Computed values

compound & space group & system & method & remark & result \\
\hline
tetragonal MnFeAl$_4$ & P4/mmm, #123 & - & r2SCAN meta-GGA & - & net magnetic moment μ 0.00 μ_B/atom \\
ThCu$_2$P$_2$(0001) [P$\bar{3}$m1] on LaAsTe(100) [Pnma] & - & - & r2SCAN+rVV10 with HSE06 band edges & - & valence band offset of the film with respect to the substrate -0.513 eV; conduction band offset of the film with respect to the substrate -0.618 eV \\
P4/mmm MnAl(001) on P63/mmc MgMoN2(10-12) & - & - & r2SCAN+rVV10 with HSE06 band edges & this method failed a lab check: a barrier's change between two metals on one substrate & barrier height Φ$_{Bn}$ 1.12 eV; barrier height Φ$_{Bp}$ 0.157 eV \\
silver aluminate (10$\bar{1}$0) [P6$_3$/mmc] on calcium chloride (010) [Pnnm] & - & - & r2SCAN+rVV10 & - & work of interfacial separation 0.726 J m⁻²; shortest distance across the interface 2.37 angstrom; dipole potential step across the interface -1.83 eV \\
interface between Nb$_3$W and a-SiO$_2$ & - & - & r2SCAN meta-GGA & a learned potential made the glass & effective gate work function φ$_m$,eff 3.92 eV; Φ$_m$,vac (separated metal slab) 3.81 eV; work of separation W$_{sep}$ without relaxation 2.42 J m⁻² \\
aluminum(110) [Fm$\bar{3}$m] on lanthanum scandate (100) [Pnma] & - & - & r2SCAN+rVV10 & this method failed a lab check: work of separation & work of interfacial separation 1.76 J m⁻² \\
rhombohedral Zn$_3$Al$_2$S$_6$ & R3, #146 & - & r2SCAN meta-GGA & - & net magnetic moment μ 0.00 μ_B/atom \\
LaZn$_5$(0001) [P6/mmm] deposited on magnesium antimonate (101) [P4$_2$/mnm], fit 2 & - & - & r2SCAN+rVV10 with HSE06 band edges & this method failed a lab check: a barrier's change between two metals on one substrate & barrier height Φ$_{Bn}$ -0.283 eV; barrier height Φ$_{Bp}$ 3.55 eV \\
cubic ScIr$_3$B & Pm$\bar{3}$m, #221 & - & DFT (PBEsol) & - & E$_f$ -0.63 eV/atom \\
tungsten diselenide (0001) [P6$_3$/mmc] on rubidium germanium iodide (110) [Pm$\bar{3}$m] & - & - & r2SCAN+rVV10 & - & work of interfacial separation 0.157 J m⁻²; shortest distance across the interface 3.65 angstrom; dipole potential step across the interface 0.0806 eV \\
L12 YAl$_3$ & - & - & r2SCAN meta-GGA & - & atomic volume 19.1 Å3/atom \\
Nb$_4$AlC$_3$(0001) [P6$_3$/mmc] on copper(I) iodide (111)A [F$\bar{4}$3m] & - & - & r2SCAN+rVV10 & - & shortest distance across the interface 2.65 angstrom; dipole potential step across the interface 0.688 eV \\
ruthenium(0001)/anti-CdI2-type tantalum hemicarbide (01$\bar{1}$1) interface & - & - & r2SCAN+rVV10 & - & work of separation (WoS) 4.96 J m⁻²; W$_{adh}$ (upper limit 2 × metal surface energy) 4.96 J m⁻²; equilibrium wetting angle θ$_{eq}$ 58.0 °; interfacial separation 2.09 angstrom \\
gold(I) iodide (001) [P4$_2$/ncm] on tin dioxide (100) [P4$_2$/mnm] & - & - & r2SCAN+rVV10 with HSE06 band edges & - & valence band offset of the film with respect to the substrate 3.48 eV; conduction band offset of the film with respect to the substrate 2.73 eV \\
P63/mmc AuSn(0001) on R-3m YOF(0001) & - & - & r2SCAN+rVV10 & this method failed a lab check: work of separation & work of interfacial separation 0.355 J m⁻² \\
SrTl(110) [Pm$\bar{3}$m] on zirconium molybdate (001) [C2/c] & - & - & r2SCAN+rVV10 & this method failed a lab check: work of separation & work of interfacial separation 1.72 J m⁻² \\
Fddd RuAl2(001) on P63/mmc GaS(0001) & - & - & r2SCAN+rVV10 with HSE06 band edges & - & valence band offset of the film with respect to the substrate 1.87 eV; conduction band offset of the film with respect to the substrate 0.185 eV \\
niobium ditelluride (20$\bar{1}$) [C2/m] on molybdenum monocarbide (11$\bar{2}$0) [P$\bar{6}$m2], fit 4 & - & - & r2SCAN+rVV10 & - & work of interfacial separation 1.34 J m⁻²; shortest distance across the interface 2.70 angstrom; junction contact potential 0.576 eV \\
LaCd(111) [Pm$\bar{3}$m] deposited on CaMg$_2$Bi$_2$(0001) [P$\bar{3}$m1] & - & - & r2SCAN+rVV10 with HSE06 band edges & this method failed a lab check: a barrier's change between two metals on one substrate & barrier height Φ$_{Bn}$ 0.387 eV \\
silicon diselenide (010) [Ibam] on arsenic triselenide (010) [P2$_1$/c] & - & - & r2SCAN+rVV10 with HSE06 band edges & - & valence band offset of the film with respect to the substrate -0.661 eV; conduction band offset of the film with respect to the substrate 0.0307 eV \\
tantalum(110) [Im$\bar{3}$m] on magnesium selenide (100) [Fm$\bar{3}$m] & - & - & r2SCAN+rVV10 & - & shortest distance across the interface 2.70 angstrom; dipole potential step across the interface 2.25 eV \\
hexagonal InTi$_3$N$_2$ & P6$_3$/mmc, #194 & partner: Cu(111) & r2SCAN+rVV10 & - & work of adhesion to Cu(111) (r2SCAN+rVV10) 4.27 J m⁻² \\
Pm-3m SrTiO3(100) on P-3m1 CaZn2P2(10-11) & - & - & r2SCAN+rVV10 with HSE06 band edges & - & valence band offset of the film with respect to the substrate -3.13 eV; conduction band offset of the film with respect to the substrate -1.29 eV \\
gold(111) [Fm$\bar{3}$m] on zinc monoantimonide (010) [Pbca] & - & - & r2SCAN+rVV10 & - & shortest distance across the interface 2.53 angstrom; dipole potential step across the interface 0.708 eV \\